Within r²SCAN, La6AuGe2 in Immm is found to have a nearest-neighbour Ge–Ge distance of 2.51 Å, a distance between the nearest lanthanum and germanium atoms of 3.05 Å and a distance between the nearest lanthanum and gold atoms of 3.17 Å.

Within r²SCAN, CdGa$_2$TeO$_6$ in C2/c, No. 15 is found to have a Cd 4d orbital occupancy per atom of 9.9, a VBM-referenced center of mass of the occupied Cd 4d partial DOS of -6.80 eV, a Ga 4s orbital occupancy per atom of 0.5, a VBM-referenced center of mass of the occupied Ga 4s partial DOS of -5.84 eV, a Ga 4p orbital occupancy per atom of 0.8 and a VBM-referenced center of mass of the occupied Ga 4p partial DOS of -3.66 eV.

Within r²SCAN+rVV10, Tl3USe3 in P21/m is found to have a Se 4p orbital occupancy per atom of 4.4 and a band center ε_4p − E$_F$ of occupied Se states of -3.44 eV.

Within r²SCAN, BaGaAl in P4/nmm, No. 129 is found to have a CIE 1976 lightness of 79, a CIELAB red-green coordinate a* of 0.00, a b* coordinate in CIELAB colour space of 2 and a CIELAB chroma of 2.

C$_3$H$_6$N$_8$Na$_2$O$_4$ in P-1, No. 2 was studied in r²SCAN+rVV10, where its hole effective mass along a direction 10° from [011] equals 7.1 m_0 and its hole effective mass along a direction 8° from [01−1] equals 28 m_0.

Within r²SCAN+rVV10, orthorhombic GaK2RbAs2 in Ibam is found to have a cell volume per atom of 32 Å³/atom.

Within r²SCAN, LaRu2GeC in Cmcm is found to have a formation energy per atom of -0.5 eV/atom.

Within r²SCAN, HfZr2Ru5B2 in P4/mbm is found to have an optical absorption per unit volume of a small spherical particle in water between 400 and 700 nm of 7.4 μm²/μm³ and an optical absorption per unit volume of a small spherical particle in water between 700 and 1350 nm of 5.2 μm²/μm³.

Within r²SCAN+rVV10, orthorhombic PaDyPo4 in Imm2 is found to have a magnitude of the Pa spin magnetic moment with spin-orbit coupling, excluding 4f moments of 0.92 Bohr magnetons.

zinc(II) sulfate in I-4, No. 82 was studied in HSE06, where its theoretical minimum direct energy gap equals 7.23 eV and its theoretical E$_{gap}$ with SO coupling equals 6.69 eV.

Mn$_4$SiO$_4$(TeO$_3$)Br$_2$ in P2$_1$/m, No. 11 was studied in r²SCAN+U+rVV10, where its EFG V$_{zz}$ (Si) equals -0.86 ×10²¹ V/m², its Si-site field-gradient asymmetry parameter equals 0.87, its EFG V$_{zz}$ (Te) equals -44.0 ×10²¹ V/m² and its Te-site field-gradient asymmetry parameter equals 0.01.

Hg$_2$NbF$_6$ in P-31m, No. 162 was studied in r²SCAN+rVV10, where its ε$_2$ at 3 eV excluding the intraband (Drude) term equals 4.1 and its ε$_2$ at 5 eV excluding the intraband (Drude) term equals 1.0.